Q: What does EAM (force field) give for tetragonal intermetallic Co8Au [I4/mmm] (remark: without LO-TO splitting)?
A: The ω_max(Γ) is 267 cm-1.

Task: estimate the EAM (force field) result for orthorhombic intermetallic Co5Cu2 [Immm] (remark: without LO-TO splitting).
Answer: ω_max(Γ) 301 cm-1

Task: estimate the GGA-PBEsol result for tetragonal hafnium niobium vanadium carbide HfNb2VC4 [I4/mmm] (remark: without LO-TO splitting).
Answer: ω_max(Γ) 659 cm-1

Q: What does GGA-PBEsol give for tetragonal intermetallic Sc4ZrAg [P4/mmm] (remark: without LO-TO splitting)?
A: The ω_max(Γ) is 192 cm-1.

Task: estimate the MACE-MPA-0 (machine-learned potential) result for monoclinic iron silicide Fe10Si [C2/m] (remark: without LO-TO splitting).
Answer: ω_max(Γ) 303 cm-1

Task: estimate the SevenNet-0 (machine-learned potential) result for tetragonal intermetallic TiPtNiZn [I-4m2] (remark: doubtful: it relaxed to a cell whose proportions differ from the given one's by over 8%; without LO-TO splitting).
Answer: ω_max(Γ) 181 cm-1

Q: What does MACE-MPA-0 (machine-learned potential) give for rhombohedral CsCO3 [R-3c] (remark: doubtful: it relaxed to a cell whose proportions differ from the given one's by over 8%; without LO-TO splitting)?
A: The ω_max(Γ) is 1337 cm-1.

Q: What does GGA-PBEsol give for tetragonal intermetallic Rh3NiGa2 [P4/mmm] (remark: without LO-TO splitting)?
A: The ω_max(Γ) is 237 cm-1.

Q: What does GGA-PBEsol give for trigonal intermetallic ScPd2AgGa2 [P-3m1] (remark: without LO-TO splitting)?
A: The ω_max(Γ) is 239 cm-1.

Task: estimate the PET-MAD-S 1.6 (machine-learned potential) result for La5Ag4Cu [P4/mmm] (remark: without LO-TO splitting).
Answer: ω_max(Γ) 110 cm-1

Task: estimate the GGA-PBEsol result for Mo2Pd3 [I4/mmm] (remark: without LO-TO splitting).
Answer: ω_max(Γ) 238 cm-1

Task: estimate the GGA-PBEsol result for monoclinic intermetallic Ca2Pd6Ga [C2/m] (remark: without LO-TO splitting).
Answer: ω_max(Γ) 285 cm-1

Task: estimate the PET-OMat-S (machine-learned potential) result for orthorhombic intermetallic SrIn2Bi [Pmmn] (remark: without LO-TO splitting).
Answer: ω_max(Γ) 129 cm-1

Q: What does SevenNet-l3i5 (machine-learned potential) give for tetragonal ordered Mg0.2Cd0.8O [I-4] (remark: without LO-TO splitting)?
A: The ω_max(Γ) is 480 cm-1.

Task: estimate the GGA-PBEsol result for CaHfIr [P4/nmm] (remark: without LO-TO splitting).
Answer: ω_max(Γ) 189 cm-1

Task: estimate the GGA-PBEsol result for monoclinic intermetallic Zr3Co2Ga4 [C2/m] (remark: without LO-TO splitting).
Answer: ω_max(Γ) 301 cm-1

Q: What does GGA-PBEsol give for rhombohedral intermetallic Y4Ag2ZnAl [R-3m] (remark: without LO-TO splitting)?
A: The ω_max(Γ) is 235 cm-1.

Q: What does PET-OMAD-S (machine-learned potential) give for Ti4TaRu3Cu2 [R3m] (remark: without LO-TO splitting)?
A: The ω_max(Γ) is 252 cm-1.

Q: What does SevenNet-l3i5 (machine-learned potential) give for Ta4Mo3 [R-3m] (remark: without LO-TO splitting)?
A: The ω_max(Γ) is 198 cm-1.

Q: What does PET-MAD-S 1.6 (machine-learned potential) give for tetragonal intermetallic CaPt2Ga2 [P4/nmm] (remark: without LO-TO splitting)?
A: The ω_max(Γ) is 225 cm-1.

Q: What does r2SCAN meta-GGA give for trigonal intermetallic FeCo3Pd2 [P-3m1] (remark: without LO-TO splitting)?
A: The ω_max(Γ) is 257 cm-1.

Q: What does GGA-PBEsol give for orthorhombic intermetallic Cr2Pd6Ni [Fmmm] (remark: not the ground state; without LO-TO splitting)?
A: The ω_max(Γ) is 261 cm-1.

Task: estimate the rVV10 result for monoclinic MnS6F2 [C2/m] (remark: not the ground state; without LO-TO splitting).
Answer: ω_max(Γ) 456 cm-1

Q: What does GGA-PBEsol give for InGa3N2Sb2 [R3m] (remark: without LO-TO splitting)?
A: The ω_max(Γ) is 594 cm-1.